Crystal; Symmetry; Functional; K0 [GPa]
kyawthuite (BiSbO4); C2/c; DFT (r2SCAN); 99
SrCuZn(PO4)2; P-1; DFT (r2SCAN); 94